Calculated properties

Compound  Symmetry  Theory  Result
IrRuY2NaH12  R3m, rhombohedral  r2SCAN  volumetric mass density 5.05 g cm⁻³; energy above the lowest-energy combination of other phases 7 meV atom⁻¹; atomization energy per atom 3.57 eV per atom
Ba3Bi3TaO12  R-3m  r2SCAN  volumetric mass density 7.69 g cm⁻³; energy above the lowest-energy combination of other phases 64 meV atom⁻¹; atomization energy per atom 5.02 eV per atom; D(EF) 0.16 per eV per atom
orthorhombic ZnSiN2  -  r2SCAN  volumetric mass density 4.91 g cm⁻³; energy above the lowest-energy combination of other phases -206 meV atom⁻¹; atomization energy per atom 4.90 eV per atom
W2Ta2Ba3K2O15  P-3m1, trigonal  r2SCAN  volumetric mass density 7.08 g cm⁻³; energy above the lowest-energy combination of other phases 18 meV atom⁻¹; atomization energy per atom 6.34 eV per atom
ZnBaSiO4  Pna21, orthorhombic  r2SCAN  volumetric mass density 4.78 g cm⁻³; energy above the lowest-energy combination of other phases 11 meV atom⁻¹; atomization energy per atom 5.58 eV per atom
AlMgAsSe  R3m, rhombohedral  r2SCAN+rVV10  volumetric mass density 3.51 g cm⁻³; energy above the lowest-energy combination of other phases 67 meV atom⁻¹; atomization energy per atom 3.80 eV per atom
Re8WC  P3m1, trigonal  r2SCAN  volumetric mass density 20.15 g cm⁻³; energy above the lowest-energy combination of other phases 41 meV atom⁻¹; atomization energy per atom 7.59 eV per atom; D(EF) 0.61 per eV per atom
Sr2LaNbN4  P-421c  r2SCAN  volumetric mass density 5.56 g cm⁻³; energy above the lowest-energy combination of other phases 250 meV atom⁻¹; atomization energy per atom 5.24 eV per atom
Sc4AsSe4  I4/m, tetragonal  r2SCAN  volumetric mass density 4.69 g cm⁻³; energy above the lowest-energy combination of other phases 78 meV atom⁻¹; atomization energy per atom 5.04 eV per atom; D(EF) 0.30 per eV per atom
MoCu2O4  P4/nbm, tetragonal  r2SCAN+U  volumetric mass density 5.09 g cm⁻³
Ba2SrFeMo2O9  P4mm  r2SCAN  volumetric mass density 6.38 g cm⁻³; atomization energy per atom 5.74 eV per atom; D(EF) 0.14 per eV per atom
IrCoGd2B4  Pmn21, orthorhombic  r2SCAN+rVV10  volumetric mass density 10.38 g cm⁻³; energy above the lowest-energy combination of other phases 47 meV atom⁻¹; atomization energy per atom 6.40 eV per atom